First-principles data

PBE gives Gd$_2$CuO$_4$ (I4/mmm) (-1.5% strain applied along the [001] axis) a magnetic moment per atom of 2.00 μ_B/atom.